Simulation summary

formula  system  functional  remark  result
Si(001)-2×1 surface without adsorbates  band of the P-H stretch of PH2 bonded to Si (2 modes per cell) at the reacting site after the step PH3(g) → PH2* + H* (at the two atoms of one dimer (bare Si and bare Ge)), cell area 2.4 nm²  r2SCAN+rVV10  the product may have lower forms  lowest harmonic normal-mode frequency within the band 2334 cm⁻¹; max. harmonic freq. in the band 2355 cm⁻¹
amorphous SiO2 with 4.1 Si-CH3 per nm²  band of the antisymmetric deformation of CH3 bonded to Si (12 modes per cell), cell area 1.5 nm²  r2SCAN+rVV10  such values missed their lab check in r2SCAN+rVV10; one small patch, and a learned potential made the glass  lowest harmonic normal-mode frequency within the band 1422 cm⁻¹; max. harmonic freq. in the band 1490 cm⁻¹
β-Si3N4(0001) covered with NH2 (6.0 nm⁻²) and NH (6.0 nm⁻²)  band of the Si-N stretch of NH2 bonded to Si (mixed with the motion of the slab's own bonds; 3 modes per cell) at the reacting site before the step N-H* + Hf(NEtMe)4 → N-Hf(NEtMe)3* + HNEtMe, cell area 1.5 nm²  r2SCAN+rVV10  such values missed their lab check in r2SCAN+rVV10  lowest harmonic normal-mode frequency within the band 825 cm⁻¹; max. harmonic freq. in the band 845 cm⁻¹; harmonic vibrational wavenumber for light polarised along the surface normal 845 cm⁻¹; ω_harm (E ∥ surface) 830 cm⁻¹
hydroxylated α-Al2O3(0001), with 15.3 bridging OH per nm²  band of the bend of OH bonded to two Al and Hf (the lower in wavenumber of 2 such; 2 modes per cell) at the reacting site before the step O-H* + O-HfCl3* → (O)2HfCl2* + HCl (earlier: HfCl4 binds at O-H and loses Cl as HCl), 1.4 nm² cell  r2SCAN+rVV10  such values missed their lab check in r2SCAN+rVV10  lowest harmonic normal-mode frequency within the band 848 cm⁻¹; max. harmonic freq. in the band 881 cm⁻¹; harmonic vibrational wavenumber for light polarised along the surface normal 848 cm⁻¹; ω_harm (E ∥ surface) 875 cm⁻¹
AlN(10-10), with one NH2 on each top Al and one H on each top N  band of the umbrella of CH3 bonded to N (3 modes per cell) at the reacting site after the step N-H* + Hf(NEtMe)4 → N-Hf(NEtMe)3* + HNEtMe, 0.9 nm² cell  r2SCAN+rVV10  noisy force constants; the product may have lower forms  lowest harmonic normal-mode frequency within the band 1427 cm⁻¹; max. harmonic freq. in the band 1432 cm⁻¹
GaN(10-10), with one F on each top Ga and one H on each top N  band of the antisymmetric Ga-N stretch of NH bonded to three Ga (mixed with the skeletal bend at NH bonded to three Ga; skeletal bend at Ga bonded to F and three N; 11 modes per cell), 1.0 nm² cell  r2SCAN+rVV10  less sure, as it couples to atoms that were held  lowest harmonic normal-mode frequency within the band 564 cm⁻¹; max. harmonic freq. in the band 620 cm⁻¹
Ge(110) covered with hydrogen except at the reacting site  band of the bend of GeH bonded to three Ge (4 modes per cell) at the reacting site after the step SiH4(g) → SiH3* + H* (at two bonded surface atoms (bare Ge and bare Ge)), cell area 1.4 nm²  r2SCAN+rVV10  the product may have lower forms  lowest harmonic normal-mode frequency within the band 568 cm⁻¹; max. harmonic freq. in the band 578 cm⁻¹